Calculated properties

MgNbO$_3$ in #165 / DFT-r2SCAN / bulk modulus: 183 GPa
WMo2BC in Cmcm, no spin / DFT-r2SCAN / atomic volume: 11.6 Å3/atom